Simulation summary

Bi1 La4 Sb2 Te1 (P2/m) / r²SCAN+rVV10 / dNN(La–Sb) 3.23 Å / dNN(La–Bi) 3.29 Å / dNN(La–Te) 3.30 Å
Co2 Ge2 Lu1 (I4/mmm) / r²SCAN / dNN(Co–Ge) 2.31 Å / dNN(Lu–Ge) 3.02 Å
Ca2 Fe1 O6 V1 (P21/c) / r²SCAN+U / dNN(V–O) 1.87 Å / dNN(Fe–O) 2.00 Å / dNN(Ca–O) 2.33 Å
C11H12ClNO4S (P-1) / r²SCAN+rVV10 / dNN(C–H) 1.08 Å / shortest C–C distance 1.34 Å / dNN(C–O) 1.34 Å / dNN(C–N) 1.39 Å / dNN(O–S) 1.44 Å / dNN(C–Cl) 1.73 Å
Dy1 Ga2 Pd1 (Cmcm) / r²SCAN / shortest Ga–Ga distance 2.57 Å / dNN(Pd–Ga) 2.65 Å / dNN(Dy–Pd) 2.92 Å
Ba5 Pt1 (Pmma) / r²SCAN / dNN(Ba–Pt) 3.18 Å / shortest Ba–Ba distance 3.87 Å
Cl1 F8 Sb1 (P-1) / r²SCAN+rVV10 / dNN(Cl–F) 1.58 Å / dNN(Sb–F) 1.88 Å
Ag2Zr(BO3)2 (C2/m) / r²SCAN / dNN(B–O) 1.36 Å / dNN(Zr–O) 2.06 Å / dNN(Ag–O) 2.55 Å